DFT results

| Compound | Case | Theory | Remark | Result |
|---|---|---|---|---|
| freestanding (-111)-oriented monoclinic ZrO2 (P21/c) thin film with a thickness of 8 cation layers | F substituted for O at 2 F per O, 4 O replaced per 44 Å² on each face | r²SCAN+rVV10 | not checked against measurements | mean bond length of F bound to 3 cations (inside the film) 2.30 Å; mean Bader charge of F bound to 3 cations (inside the film) -0.80 e |
| a free-standing (112) film of 8 cation layers cut from tetragonal (P42/nmc) HfO2 | indexed on a 3.6 × 3.6 × 5.2 Å cell, with 3 × (O replaced by 2 F) on each face per 36 Å² cell | r²SCAN+rVV10 | not checked against measurements; the film left that phase as it relaxed, and what it became depends on the search | mean bond length of F bound to 3 cations (inside the film) 2.28 Å; mean Bader charge of F bound to 3 cations (inside the film) -0.80 e |
| freestanding (110)-oriented monoclinic Hf0.5Zr0.5O2 (P21/c) thin film with a thickness of 8 cation layers | Hf and Zr alternating plane by plane, 3 surface O swapped for 2 F apiece on each side of a cell of area 38 Å² | r²SCAN+rVV10 | not checked against measurements | mean bond length of F bound to 3 cations (inside the film) 2.20 Å; mean Bader charge of F bound to 3 cations (inside the film) -0.78 e |
| unsupported w-ZnO(0001) film (P6_3mc, 6 cation layers) | (2×2) cell, F⁻(ads) on the + face, H⁺(ads) on the − face, 2 of each per 36 Å² | r²SCAN+rVV10 | not checked against measurements | mean bond length of F bound to 3 cations (at the polarization's positive face) 2.15 Å; mean Bader charge of F bound to 3 cations (at the polarization's positive face) -0.77 e; mean bond length of O bound to 4 cations (at the polarization's positive face) 1.98 Å; mean Bader charge of O bound to 4 cations (at the polarization's positive face) -1.25 e |